{"formula": "N at the Σ7 (321)[-111] symmetric tilt grain boundary in bcc Mo", "case": "one solute atom per 0.93 nm²", "xc": "DFT (PBEsol)", "remark": "only its sign in r2SCAN was checked against measurements", "Rice-Wang change in the work of separation per solute atom (negative if embrittling) (solute at its most stable site on either fracture surface) [eV]": -0.48}
{"formula": "isolated system of one neutral potassium atom and one neutral cobalt atom", "case": "lowest-lying state found, classical elastic scattering, repulsive part of the interaction, Co initially at rest, vs. K lab kinetic energy", "xc": "scalar-relativistic r2SCAN", "remark": "not checked against measurements", "nuclear stopping cross section (at 166 eV) [eV Å²]": 238, "nuclear stopping cross section (at 499 eV) [eV Å²]": 430, "nuclear stopping cross section (at 1663 eV) [eV Å²]": 777, "nuclear stopping cross section (at 4990 eV) [eV Å²]": 1120}
{"formula": "H2O adsorbed on GaAs(100)-(2×2), ending in As dimers with one H each", "case": "adsorbed without dissociation, 0.78/nm²", "xc": "r2SCAN+rVV10", "net Bader charge on the adsorbate [e]": -0.03, "vacuum level shift on adsorption [eV]": -0.30}
{"formula": "CH3N(CH3)CH2CH2NCH2/CoSi2(111) (Si-terminated)", "xc": "optB88-vdW//rev-vdW-DF2", "remark": "the same calculation in rev-vdW-DF2 missed its lab check", "adsorption energy (negative if bound) [eV]": -2.05, "formation energy (against CH4(g), NH3(g) and H2(g)) [eV]": 4.07}
{"formula": "[Bi(NH3)5(H2O)2]³⁺ + NH3 ⇌ [Bi(NH3)6(H2O)]³⁺ + H2O in water", "xc": "LC-ωPBE-D3(BJ)/SMD//B3LYP-D4 with no outer waters", "remark": "the same calculation in ωB97M-V/SMD missed its lab check; the method's mean absolute error on like measurements is 8.8 log units", "log10 of the binding constant at 25 °C": 1.5}
{"formula": "TiN(001)/amorphous HfO2/TiN(001)", "case": "O atom (bonded to 3 Hf at 1.95 to 2.19 Å; 2.3 Å from the defect's centre; 3.9 Å into the amorphous HfO2 from the electrode's outer plane) at interstitial O (1.7 Å into the amorphous HfO2 from the electrode's outer plane) in a stack", "xc": "LAK ΔSCF on r2SCAN geometries", "remark": "atoms' shifts narrowly missed their lab check; one small model of the interface; the stack has a lower, rebuilt form; includes a wider rearrangement of the stack; atoms move off their sites; the shift's zero is unsure by a few tenths of an eV", "core-level O 1s binding-energy shift (relative to the mean line 3 to 5.5 Å from the metal in the amorphous HfO2 without the defect) [eV]": -0.69}
{"formula": "β-Si3N4(0001) slab with coverages of 6.0 nm⁻² for Si-H and 6.0 nm⁻² for NH", "case": "reaction N-H* + SiMe3(NMe2) → N-SiMe3* + HNMe2 (SiMe3(NMe2) = (dimethylamino)trimethylsilane), 1.50 nm² periodic slab, gas held at 10 Pa", "xc": "transition-state theory on ωB97M-V//r2SCAN+rVV10", "remark": "r2SCAN+rVV10 missed its lab check on sticking probabilities", "log10 of the rate constant of the reaction from the adsorbed state in s⁻¹ (250 °C)": -11.7}
{"formula": "gas-phase dissociation AlCl3(NCMe)⁻ → AlCl3⁻ + MeCN", "case": "NCMe: acetonitrile", "xc": "ωB97M-V//ωB97X-D3(BJ)", "remark": "not checked against measurements", "dissociation energy at 0 K [eV]": 1.20}
{"formula": "Lu5Sn3", "sg": "P63/mcm", "case": "r2SCAN structure", "xc": "r2SCAN meta-GGA", "mean Fermi velocity [×10⁵ m/s]": 3.10}
{"formula": "conversion of H2O2 + Ti(OH)3(OTiF(OH)2) to TiF(OH)2(OOH) + Ti(OH)4 in water", "case": "1 M undissociated species in pure water, implicit solvent only", "xc": "PBE0-D3(BJ)/SMD//B3LYP-D4", "remark": "checked against only a few measurements", "Gibbs energy of reaction at 25 °C [kJ/mol]": 10.9}
{"formula": "BN", "sg": "F-43m", "case": "Mo on B's site, charge +1, 2 unpaired electrons", "xc": "PBEsol (partly with r2SCAN force constants) + T-matrix", "remark": "not checked against measurements; the defect's scattering is probably a little low; a weak resonance can come from the cell's size; leaves out scattering by the defect's spin or reorientation; from a small supercell, whose images affect the defect strongly", "resonant phonon-scattering frequency [THz]": 4.3}
{"formula": "gaseous PhCF3", "case": "name: trifluoromethylbenzene", "xc": "ωB97X-D3(BJ)", "C-F bond length [Å]": 1.350, "shortest C-C bond length [Å]": 1.396, "longest C-C bond length [Å]": 1.511, "C-H bond length [Å]": 1.093}